{"compound": "a bilayer of GaSe-type Ga2SSe (S-Ga-Ga-Se from the bottom) on GaS in AbbA AccA stacking", "system": "sites lettered from the bottom, anions in capitals, strained to a common lattice", "method": "rev-vdW-DF2", "remark": "not checked against measurements", "potential step ΔV (upper minus lower vacuum) [mV]": 249.4}
{"compound": "reaction H2O* + Cl* → HCl* + OH* on Mo(321) precovered with 7.2 Cl per nm²", "system": "1.11 nm² of surface per periodic cell", "method": "optB88-vdW//rev-vdW-DF2", "remark": "the same calculation in rev-vdW-DF2 missed its lab check on clean surfaces' barriers", "E_a relative to separately adsorbed reactants [eV]": 0.81, "activation energy of the reverse reaction from the separately adsorbed products [eV]": 0.15}
{"compound": "alpha-cristobalite SiO2 (101) surface carrying 4.9 × 10¹⁴ single silanols/cm²", "system": "band of the Si-O stretch of OH bonded to Si (mixed with the motion of the slab's own bonds; bend of OH bonded to Si; the higher in wavenumber of 2 such; 2 modes per cell) at the reacting site after the step O-MoCl4* + N2H4 → O-MoCl3(NHNH2)* + HCl (earlier: MoCl5 binds at O-H and loses Cl as HCl), cell covering 1.6 square nanometres", "method": "r2SCAN+rVV10", "remark": "such values missed their lab check in r2SCAN+rVV10; the product may have lower forms", "mean harmonic wavenumber weighted by IR intensity [cm⁻¹]": 989, "ω_harm (D in place of H) [cm⁻¹]": 891}
{"compound": "CuAu", "space_group": "P4/mmm", "system": "cleavage on the (100) plane, L10 structure, cut between atomic planes 2.01 Å apart, with Cu and Au outermost on both sides", "method": "r2SCAN", "remark": "not checked against measurements", "relaxed W_sep (1×1 cell, total for the two surfaces) [J m⁻²]": 2.55, "rigid W_sep (both faces together, unrelaxed) [J m⁻²]": 2.58, "ideal cleavage strength (rigid separation) [GPa]": 18.3, "opening displacement at peak traction [Å]": 0.53, "rigid W_sep per broken bond [eV]": 0.29}
{"compound": "gas-phase reaction Ti(NEtMe)(OMe)3 → Ti(OMe)3 + NEtMe", "method": "ωB97M-V//PBE0-D3(BJ)", "remark": "not checked against measurements; unsure, as CCSD(T) disagrees", "Gibbs free energy of reaction at 700 K and 1 bar [kJ mol⁻¹]": 132}
{"compound": "Zn_4 cluster on H-terminated 4H-SiC(0001) (one H per top-layer Si atom)", "system": "lowest-energy 3D or upright configuration", "method": "r2SCAN+rVV10", "min. d(Zn–Zn), intracluster [Å]": 2.58, "d_min to surface H [Å]": 3.07, "Σq_Bader over the cluster atoms [e]": 0.05, "cluster net spin magnetic moment from Hirshfeld analysis [μB]": 0.0, "adhesion energy relative to the free cluster frozen in its supported geometry (positive = bound) [eV]": 0.32}
{"compound": "the reaction Al(EtCp)I* → Al(EtCp)* + I* on Al-terminated Ni2Al3(10-11)", "method": "RPBE//rev-vdW-DF2", "activation barrier relative to the adsorbed reactant [eV]": 0.08}
{"compound": "interstitial H atom in amorphous InGaSnZnO of composition In:Ga:Sn:Zn = 2:1:1:2", "system": "mean value over the sites", "method": "DD-PBE0", "remark": "a learned potential made the glass; not checked against measurements; only 9 of 18 sites gave a value; in r2SCAN it would probably ionise first at some sites; a larger cell would probably lower r2SCAN's barrier at most sites", "lowest single-hop barrier from metal-bound H to hydroxyl, charge state -1 [eV]": 1.17}